{"formula": "Zr₄CoPt", "sg": "P4/mcc", "case": "(101) surface, 8.3 Å thick layer", "xc": "HSE06", "work function Φ [eV]": 3.6}
{"formula": "Pt₄Ni₄Ga", "case": "(100) surface slab, thickness: approx. 8 Å, indexing: ordered cell", "xc": "r2SCAN", "remark": "doubtful", "work function Φ [eV]": 4.7}
{"formula": "AgIn", "sg": "P2₁/m", "case": "(100) surface, 9.7 Å thick layer", "xc": "PBEsol", "work function Φ [eV]": 4.2}
{"formula": "ScZrN₂", "sg": "P4/mmm", "case": "(110) surface, 11.3 Å thick layer", "xc": "PBEsol", "work function Φ [eV]": 2.3}
{"formula": "CsCl-type MgTb", "case": "(110) surface, 8.0 Å thick layer", "xc": "PBEsol", "work function Φ [eV]": 3.4}
{"formula": "CaZrIr2", "sg": "P4/mmm", "case": "(110) surface, 6.8 Å film", "xc": "HSE06", "work function Φ [eV]": 3.8}
{"formula": "V3S2", "sg": "I4/mmm", "case": "sheet, 2 layers", "xc": "rVV10", "work function Φ [eV]": 4.5}
{"formula": "Ru₇Co", "sg": "P-6m2", "case": "(11-20) surface, 5.4 Å thick layer", "xc": "PBEsol", "work function Φ [eV]": 4.6}